Simulation summary

[DFT-r2SCAN] Si vacancy (V_Si) near the SiO2/4H-SiC(1-100) interface, 4H-SiC region, 5.6 Å from interface no. 2, 4 C in the site's first coordination shell (remark: one site in one model; shallow levels aren't counted; the defect moves or rebonds away from this site): lowest-formation-energy charge state with the Fermi level at the valence band edge of 4H-SiC = 2 e, q at E_F = E_CBM (4H-SiC) = -3 e